Simulation summary

According to r²SCAN, Ti3Rh2Au (#123) has a ⟨V_Bader⟩(Ti) of 10.1 Å³, a ⟨V_Bader⟩(Rh) of 20.0 Å³ and a ⟨V_Bader⟩(Au) of 22.7 Å³.

At the r2SCAN+U level, Cs2RbV3F12 (P-1) shows a ⟨V_Bader⟩(Cs) of 37.0 Å³, a ⟨V_Bader⟩(Rb) of 24.2 Å³, a ⟨V_Bader⟩(V) of 7.8 Å³ and a ⟨V_Bader⟩(F) of 15.2 Å³.

According to r²SCAN, Zr6RhZn (#148) has a ⟨V_Bader⟩(Zr) of 18.9 Å³, a ⟨V_Bader⟩(Rh) of 27.7 Å³ and a ⟨V_Bader⟩(Zn) of 23.1 Å³.

At the r²SCAN level, BaGaTeO6 (#163) shows a ⟨V_Bader⟩(Ba) of 25.6 Å³, a ⟨V_Bader⟩(Ga) of 7.1 Å³, a ⟨V_Bader⟩(Te) of 8.6 Å³ and a ⟨V_Bader⟩(O) of 15.6 Å³.

According to r2SCAN+rVV10, C20H18N4O15P2V4 (#2) has a ⟨V_Bader⟩(N) of 12.6 Å³, a ⟨V_Bader⟩(H) of 5.5 Å³, a ⟨V_Bader⟩(V) of 7.6 Å³, a ⟨V_Bader⟩(C) of 10.1 Å³, a ⟨V_Bader⟩(P) of 2.8 Å³ and a ⟨V_Bader⟩(O) of 17.1 Å³.

At the r²SCAN level, Ca2Au3Al2 (#63) shows a ⟨V_Bader⟩(Ca) of 13.9 Å³, a ⟨V_Bader⟩(Au) of 34.1 Å³ and a ⟨V_Bader⟩(Al) of 9.6 Å³.

According to r²SCAN, K2ZnAt4O12·2H2O (#5) has a ⟨V_Bader⟩(K) of 18.3 Å³, a ⟨V_Bader⟩(Zn) of 9.0 Å³, a ⟨V_Bader⟩(At) of 16.8 Å³, a ⟨V_Bader⟩(O) of 15.3 Å³ and a ⟨V_Bader⟩(H) of 1.3 Å³.

At the r2SCAN+rVV10 level, caesium antimony bromide (Cs3Sb2Br9) (#164) shows a ⟨V_Bader⟩(Cs) of 40.0 Å³, a ⟨V_Bader⟩(Sb) of 19.9 Å³ and a ⟨V_Bader⟩(Br) of 39.2 Å³.

According to r²SCAN, NiGaGe (#166) has a ⟨V_Bader⟩(Ni) of 13.4 Å³, a ⟨V_Bader⟩(Ga) of 14.6 Å³ and a ⟨V_Bader⟩(Ge) of 16.6 Å³.

According to r²SCAN, Ta3As (#15) has a ⟨V_Bader⟩(Ta) of 16.6 Å³ and a ⟨V_Bader⟩(As) of 18.7 Å³.

According to r²SCAN, ordered ZnGa0.5Al1.5 (#194) has a ⟨V_Bader⟩(Zn) of 16.7 Å³, a ⟨V_Bader⟩(Ga) of 18.1 Å³ and a ⟨V_Bader⟩(Al) of 14.0 Å³.

At the r2SCAN+rVV10 level, SrGa2Te2Se2 (#66) shows a ⟨V_Bader⟩(Sr) of 20.7 Å³, a ⟨V_Bader⟩(Ga) of 15.3 Å³, a ⟨V_Bader⟩(Te) of 41.8 Å³ and a ⟨V_Bader⟩(Se) of 35.8 Å³.

According to r²SCAN, Ba2Pd4AuSn3 (#115) has a ⟨V_Bader⟩(Ba) of 26.0 Å³, a ⟨V_Bader⟩(Pd) of 23.3 Å³, a ⟨V_Bader⟩(Au) of 24.9 Å³ and a ⟨V_Bader⟩(Sn) of 23.8 Å³.

At the r²SCAN level, CrRuAs2 (#31) shows a ⟨V_Bader⟩(Cr) of 10.5 Å³, a ⟨V_Bader⟩(Ru) of 15.9 Å³ and a ⟨V_Bader⟩(As) of 17.9 Å³.

At the r2SCAN+rVV10 level, CoAl2Se4 (#166) shows a ⟨V_Bader⟩(Co) of 11.6 Å³, a ⟨V_Bader⟩(Al) of 6.5 Å³ and a ⟨V_Bader⟩(Se) of 33.8 Å³.

According to r2SCAN+rVV10, GdYBr6 (C2) has a ⟨V_Bader⟩(Gd) of 16.9 Å³, a ⟨V_Bader⟩(Y) of 14.6 Å³ and a ⟨V_Bader⟩(Br) of 40.5 Å³.

At the r2SCAN+U+rVV10 level, Fr2MnI6 (#225) shows a ⟨V_Bader⟩(Fr) of 41.5 Å³, a ⟨V_Bader⟩(Mn) of 12.2 Å³ and a ⟨V_Bader⟩(I) of 46.0 Å³.

According to r²SCAN, Sc2TiNiIr2Al3 (#38) has a ⟨V_Bader⟩(Sc) of 10.3 Å³, a ⟨V_Bader⟩(Ti) of 9.9 Å³, a ⟨V_Bader⟩(Ni) of 25.4 Å³, a ⟨V_Bader⟩(Ir) of 28.9 Å³ and a ⟨V_Bader⟩(Al) of 9.6 Å³.

At the r²SCAN level, Sc4CuAgGa2 (#166) shows a ⟨V_Bader⟩(Sc) of 12.0 Å³, a ⟨V_Bader⟩(Cu) of 22.6 Å³, a ⟨V_Bader⟩(Ag) of 25.5 Å³ and a ⟨V_Bader⟩(Ga) of 26.6 Å³.

According to r²SCAN, Li2ZnRhF8 (#65) has a ⟨V_Bader⟩(Li) of 3.0 Å³, a ⟨V_Bader⟩(Zn) of 9.1 Å³, a ⟨V_Bader⟩(Rh) of 10.4 Å³ and a ⟨V_Bader⟩(F) of 13.4 Å³.

At the r2SCAN+U level, Ba3CaCuSi6O17 (Ama2) shows a ⟨V_Bader⟩(Ba) of 25.1 Å³, a ⟨V_Bader⟩(Ca) of 12.0 Å³, a ⟨V_Bader⟩(Cu) of 12.7 Å³, a ⟨V_Bader⟩(Si) of 2.8 Å³ and a ⟨V_Bader⟩(O) of 17.1 Å³.

According to r²SCAN, Ni2IrZn4 (#139) has a ⟨V_Bader⟩(Ni) of 13.1 Å³, a ⟨V_Bader⟩(Ir) of 19.2 Å³ and a ⟨V_Bader⟩(Zn) of 12.7 Å³.

At the r2SCAN+rVV10 level, KSbCl4 (#15) shows a ⟨V_Bader⟩(K) of 21.1 Å³, a ⟨V_Bader⟩(Sb) of 20.0 Å³ and a ⟨V_Bader⟩(Cl) of 32.2 Å³.

At the r²SCAN level, PtZn2Al6 (#71) shows a ⟨V_Bader⟩(Pt) of 39.8 Å³, a ⟨V_Bader⟩(Zn) of 28.6 Å³ and a ⟨V_Bader⟩(Al) of 9.5 Å³.

At the r2SCAN+rVV10 level, Tl2PuSbSe4 (#10) shows a ⟨V_Bader⟩(Tl) of 30.8 Å³, a ⟨V_Bader⟩(Pu) of 21.7 Å³, a ⟨V_Bader⟩(Sb) of 22.7 Å³ and a ⟨V_Bader⟩(Se) of 31.8 Å³.

According to r2SCAN+U+rVV10, NaTl2CrBr6 (P21/c) has a ⟨V_Bader⟩(Na) of 9.2 Å³, a ⟨V_Bader⟩(Tl) of 31.2 Å³, a ⟨V_Bader⟩(Cr) of 10.2 Å³ and a ⟨V_Bader⟩(Br) of 34.9 Å³.

According to r2SCAN+rVV10, BiSnTe2 (Cmcm) has a ⟨V_Bader⟩(Bi) of 28.8 Å³, a ⟨V_Bader⟩(Sn) of 26.2 Å³ and a ⟨V_Bader⟩(Te) of 36.2 Å³.

According to r2SCAN+rVV10, NaLiGe2Br6 (#15) has a ⟨V_Bader⟩(Na) of 9.4 Å³, a ⟨V_Bader⟩(Li) of 4.1 Å³, a ⟨V_Bader⟩(Ge) of 19.0 Å³ and a ⟨V_Bader⟩(Br) of 39.2 Å³.

According to r²SCAN, La3Pd4Ga2 (#12) has a ⟨V_Bader⟩(La) of 22.2 Å³, a ⟨V_Bader⟩(Pd) of 24.3 Å³ and a ⟨V_Bader⟩(Ga) of 18.2 Å³.

At the r²SCAN level, YbPdSb (F-43m) shows a ⟨V_Bader⟩(Yb) of 16.2 Å³, a ⟨V_Bader⟩(Pd) of 22.7 Å³ and a ⟨V_Bader⟩(Sb) of 32.0 Å³.

According to r²SCAN, Cs2LiY(BH4)6 (#202) has a ⟨V_Bader⟩(Cs) of 37.9 Å³, a ⟨V_Bader⟩(Li) of 4.1 Å³, a ⟨V_Bader⟩(Y) of 13.1 Å³, a ⟨V_Bader⟩(B) of 3.4 Å³ and a ⟨V_Bader⟩(H) of 9.5 Å³.

According to r²SCAN, Y5Sn4 (#62) has a ⟨V_Bader⟩(Y) of 18.1 Å³ and a ⟨V_Bader⟩(Sn) of 41.3 Å³.